Simulation summary

ωB97M-V//ωB97X-D3(BJ) gives gaseous SiH(OH)2 (name: hydridodihydroxosilicon) a weight of Si-centered 3p orbitals in the relaxed anion's excess-electron orbital of 53 %, a weight of Si-centered 3s orbitals in the relaxed anion's excess-electron orbital of 23 %, a weight of H-centered 1s orbitals in the relaxed anion's excess-electron orbital of 10 %, a weight of O-centered 2p orbitals in the relaxed anion's excess-electron orbital of 9 % and a √⟨r²⟩ of the excess-electron orbital at the anion's equilibrium structure of 1.8 Å. ωB97M-V//ωB97X-D3(BJ) gives gaseous Si(vinyl)Cl (name: chloro(vinyl)silicon) a weight of Si-centered 3p orbitals in the relaxed anion's excess-electron orbital of 67 %, a weight of C-centered 2p orbitals in the relaxed anion's excess-electron orbital of 26 %, a weight of Cl-centered 3p orbitals in the relaxed anion's excess-electron orbital of 5 % and a √⟨r²⟩ of the excess-electron orbital at the anion's equilibrium structure of 2.2 Å. ωB97M-V//ωB97X-D3(BJ) gives gaseous SiMe2(CF3) (name: dimethyl(trifluoromethyl)silicon) a weight of Si-centered 3p orbitals in the relaxed anion's excess-electron orbital of 60 %, a weight of Si-centered 3s orbitals in the relaxed anion's excess-electron orbital of 21 %, a weight of H-centered 1s orbitals in the relaxed anion's excess-electron orbital of 6 %, a weight of C-centered 2p orbitals in the relaxed anion's excess-electron orbital of 6 % and a √⟨r²⟩ of the excess-electron orbital at the anion's equilibrium structure of 1.8 Å. ωB97M-V//ωB97X-D3(BJ) predicts that gaseous SiF2(NMe2) (name: (dimethylamido)difluorosilicon) has a weight of Si-centered 3p orbitals in the relaxed anion's excess-electron orbital of 39 %, a weight of Si-centered 3s orbitals in the relaxed anion's excess-electron orbital of 34 %, a weight of F-centered 2p orbitals in the relaxed anion's excess-electron orbital of 11 %, a weight of N-centered 2p orbitals in the relaxed anion's excess-electron orbital of 4 %, a fraction of the excess-electron orbital not spanned by the occupied free-atom shells at the anion equilibrium geometry of 4 % and a √⟨r²⟩ of the excess-electron orbital at the anion's equilibrium structure of 1.7 Å. ωB97M-V//ωB97X-D3(BJ) gives gaseous SiH2(OSiMe3) (name: dihydrido(trimethylsiloxo)silicon) a weight of Si-centered 3p orbitals in the relaxed anion's excess-electron orbital of 64 %, a weight of Si-centered 3s orbitals in the relaxed anion's excess-electron orbital of 20 %, a weight of H-centered 1s orbitals in the relaxed anion's excess-electron orbital of 10 %, a weight of O-centered 2p orbitals in the relaxed anion's excess-electron orbital of 4 % and a √⟨r²⟩ of the excess-electron orbital at the anion's equilibrium structure of 1.8 Å. ωB97M-V//ωB97X-D3(BJ) gives gaseous Si(CF3) (name: (trifluoromethyl)silicon) a weight of Si-centered 3p orbitals in the relaxed anion's excess-electron orbital of 94 % and a √⟨r²⟩ of the excess-electron orbital at the anion's equilibrium structure of 1.9 Å. ωB97M-V//ωB97X-D3(BJ) predicts that gaseous Si(tBu)Cl2 (name: (tert-butyl)dichlorosilicon) has a weight of Si-centered 3p orbitals in the relaxed anion's excess-electron orbital of 43 %, a weight of Si-centered 3s orbitals in the relaxed anion's excess-electron orbital of 22 %, a weight of Cl-centered 3p orbitals in the relaxed anion's excess-electron orbital of 16 %, a weight of C-centered 2p orbitals in the relaxed anion's excess-electron orbital of 12 % and a √⟨r²⟩ of the excess-electron orbital at the anion's equilibrium structure of 2.0 Å. ωB97M-V//ωB97X-D3(BJ) predicts that gaseous GeMe3(SiCl3) (name: trimethyl(trichlorosilyl)germane) has a weight of Si-centered 3p orbitals in the relaxed anion's excess-electron orbital of 36 %, a weight of Cl-centered 3p orbitals in the relaxed anion's excess-electron orbital of 33 %, a weight of Si-centered 3s orbitals in the relaxed anion's excess-electron orbital of 20 % and a √⟨r²⟩ of the excess-electron orbital at the anion's equilibrium structure of 2.1 Å. ωB97M-V//ωB97X-D3(BJ) gives gaseous SiHF (name: fluorosilylene) a weight of Si-centered 3p orbitals in the relaxed anion's excess-electron orbital of 92 %, a weight of F-centered 2p orbitals in the relaxed anion's excess-electron orbital of 5 % and a √⟨r²⟩ of the excess-electron orbital at the anion's equilibrium structure of 2.1 Å. ωB97M-V//ωB97X-D3(BJ) predicts that gaseous SiF(OMe)2 (name: fluorodimethoxosilicon) has a weight of Si-centered 3p orbitals in the relaxed anion's excess-electron orbital of 37 %, a weight of Si-centered 3s orbitals in the relaxed anion's excess-electron orbital of 34 %, a weight of O-centered 2p orbitals in the relaxed anion's excess-electron orbital of 13 %, a weight of F-centered 2p orbitals in the relaxed anion's excess-electron orbital of 6 %, a weight of C-centered 2p orbitals in the relaxed anion's excess-electron orbital of 4 % and a √⟨r²⟩ of the excess-electron orbital at the anion's equilibrium structure of 1.7 Å. ωB97M-V//ωB97X-D3(BJ) gives gaseous SiS (name: silicon monosulfide) a weight of Si-centered 3p orbitals in the relaxed anion's excess-electron orbital of 75 %, a weight of S-centered 3p orbitals in the relaxed anion's excess-electron orbital of 21 %, a fraction of the excess-electron orbital not spanned by the occupied free-atom shells at the anion equilibrium geometry of 4 % and a √⟨r²⟩ of the excess-electron orbital at the anion's equilibrium structure of 2.2 Å. ωB97M-V//ωB97X-D3(BJ) predicts that gaseous Si(vinyl)3 (name: trivinylsilicon) has a weight of Si-centered 3p orbitals in the relaxed anion's excess-electron orbital of 56 %, a weight of C-centered 2p orbitals in the relaxed anion's excess-electron orbital of 19 %, a weight of Si-centered 3s orbitals in the relaxed anion's excess-electron orbital of 17 % and a √⟨r²⟩ of the excess-electron orbital at the anion's equilibrium structure of 2.1 Å. ωB97M-V//ωB97X-D3(BJ) predicts that gaseous SiMe2Cl2 (name: dichlorodimethylsilane) (remark: the ion is at best metastable) has a weight of Si-centered 3p orbitals in the relaxed anion's excess-electron orbital of 40 %, a weight of Cl-centered 3p orbitals in the relaxed anion's excess-electron orbital of 26 %, a weight of Si-centered 3s orbitals in the relaxed anion's excess-electron orbital of 20 %, a fraction of the excess-electron orbital not spanned by the occupied free-atom shells at the anion equilibrium geometry of 4 % and a √⟨r²⟩ of the excess-electron orbital at the anion's equilibrium structure of 2.1 Å. ωB97M-V//ωB97X-D3(BJ) predicts that gaseous SiH2(nPr) (name: dihydrido(propyl)silicon) has a weight of Si-centered 3p orbitals in the relaxed anion's excess-electron orbital of 71 %, a weight of Si-centered 3s orbitals in the relaxed anion's excess-electron orbital of 18 %, a weight of H-centered 1s orbitals in the relaxed anion's excess-electron orbital of 5 %, a weight of C-centered 2p orbitals in the relaxed anion's excess-electron orbital of 4 % and a √⟨r²⟩ of the excess-electron orbital at the anion's equilibrium structure of 1.8 Å. ωB97M-V//ωB97X-D3(BJ) gives gaseous Si(nPr)Cl2 (name: dichloro(propyl)silicon) a weight of Si-centered 3p orbitals in the relaxed anion's excess-electron orbital of 42 %, a weight of Si-centered 3s orbitals in the relaxed anion's excess-electron orbital of 25 %, a weight of Cl-centered 3p orbitals in the relaxed anion's excess-electron orbital of 18 %, a weight of C-centered 2p orbitals in the relaxed anion's excess-electron orbital of 10 % and a √⟨r²⟩ of the excess-electron orbital at the anion's equilibrium structure of 2.0 Å. ωB97M-V//ωB97X-D3(BJ) predicts that gaseous HNSi (name: iminosilylene) (remark: more diffuse functions might bind the anion more; the ion is at best metastable) has a weight of Si-centered 3p orbitals in the relaxed anion's excess-electron orbital of 80 %, a weight of N-centered 2p orbitals in the relaxed anion's excess-electron orbital of 9 %, a fraction of the excess-electron orbital not spanned by the occupied free-atom shells at the anion equilibrium geometry of 9 % and a √⟨r²⟩ of the excess-electron orbital at the anion's equilibrium structure of 2.4 Å. ωB97M-V//ωB97X-D3(BJ) predicts that gaseous SiCl2(OSiH3) (name: dichloro(siloxo)silicon) has a weight of Si-centered 3p orbitals in the relaxed anion's excess-electron orbital of 34 %, a weight of Si-centered 3s orbitals in the relaxed anion's excess-electron orbital of 32 %, a weight of Cl-centered 3p orbitals in the relaxed anion's excess-electron orbital of 27 % and a √⟨r²⟩ of the excess-electron orbital at the anion's equilibrium structure of 1.9 Å. ωB97M-V//ωB97X-D3(BJ) predicts that gaseous SiMe2(NH2) (name: amidodimethylsilicon) has a weight of Si-centered 3p orbitals in the relaxed anion's excess-electron orbital of 57 %, a weight of Si-centered 3s orbitals in the relaxed anion's excess-electron orbital of 20 %, a weight of H-centered 1s orbitals in the relaxed anion's excess-electron orbital of 10 %, a weight of C-centered 2p orbitals in the relaxed anion's excess-electron orbital of 5 %, a fraction of the excess-electron orbital not spanned by the occupied free-atom shells at the anion equilibrium geometry of 4 % and a √⟨r²⟩ of the excess-electron orbital at the anion's equilibrium structure of 1.9 Å. ωB97M-V//ωB97X-D3(BJ) gives gaseous SiCl2(OSiMe3) (name: dichloro(trimethylsiloxo)silicon) a weight of Si-centered 3p orbitals in the relaxed anion's excess-electron orbital of 33 %, a weight of Si-centered 3s orbitals in the relaxed anion's excess-electron orbital of 33 %, a weight of Cl-centered 3p orbitals in the relaxed anion's excess-electron orbital of 27 % and a √⟨r²⟩ of the excess-electron orbital at the anion's equilibrium structure of 1.9 Å. ωB97M-V//ωB97X-D3(BJ) predicts that gaseous SiPhCl2 (name: dichloro(phenyl)silicon) has a weight of Si-centered 3p orbitals in the relaxed anion's excess-electron orbital of 41 %, a weight of Si-centered 3s orbitals in the relaxed anion's excess-electron orbital of 26 %, a weight of Cl-centered 3p orbitals in the relaxed anion's excess-electron orbital of 19 %, a weight of C-centered 2p orbitals in the relaxed anion's excess-electron orbital of 7 % and a √⟨r²⟩ of the excess-electron orbital at the anion's equilibrium structure of 1.9 Å. ωB97M-V//ωB97X-D3(BJ) predicts that gaseous SiHMeCl2 (name: dichloro(methyl)silane) (remark: the ion is at best metastable) has a weight of Si-centered 3p orbitals in the relaxed anion's excess-electron orbital of 44 %, a weight of Cl-centered 3p orbitals in the relaxed anion's excess-electron orbital of 28 %, a weight of Si-centered 3s orbitals in the relaxed anion's excess-electron orbital of 19 % and a √⟨r²⟩ of the excess-electron orbital at the anion's equilibrium structure of 2.0 Å. ωB97M-V//ωB97X-D3(BJ) gives gaseous Si(SiH3)Cl2 (name: dichloro(silyl)silicon) a weight of Si-centered 3p orbitals in the relaxed anion's excess-electron orbital of 52 %, a weight of Si-centered 3s orbitals in the relaxed anion's excess-electron orbital of 21 %, a weight of Cl-centered 3p orbitals in the relaxed anion's excess-electron orbital of 18 %, a weight of H-centered 1s orbitals in the relaxed anion's excess-electron orbital of 4 %, a fraction of the excess-electron orbital not spanned by the occupied free-atom shells at the anion equilibrium geometry of 4 % and a √⟨r²⟩ of the excess-electron orbital at the anion's equilibrium structure of 2.1 Å. ωB97M-V//ωB97X-D3(BJ) gives gaseous SiHMe(OEt) (name: ethoxohydrido(methyl)silicon) a weight of Si-centered 3p orbitals in the relaxed anion's excess-electron orbital of 62 %, a weight of Si-centered 3s orbitals in the relaxed anion's excess-electron orbital of 21 %, a weight of H-centered 1s orbitals in the relaxed anion's excess-electron orbital of 7 %, a weight of C-centered 2p orbitals in the relaxed anion's excess-electron orbital of 6 % and a √⟨r²⟩ of the excess-electron orbital at the anion's equilibrium structure of 1.8 Å. ωB97M-V//ωB97X-D3(BJ) gives gaseous Si(NMe2)2(OEt) (name: bis(dimethylamido)(ethoxo)silicon) a weight of Si-centered 3p orbitals in the relaxed anion's excess-electron orbital of 39 %, a weight of Si-centered 3s orbitals in the relaxed anion's excess-electron orbital of 22 %, a weight of N-centered 2p orbitals in the relaxed anion's excess-electron orbital of 21 %, a weight of H-centered 1s orbitals in the relaxed anion's excess-electron orbital of 5 %, a weight of O-centered 2p orbitals in the relaxed anion's excess-electron orbital of 5 % and a √⟨r²⟩ of the excess-electron orbital at the anion's equilibrium structure of 2.0 Å.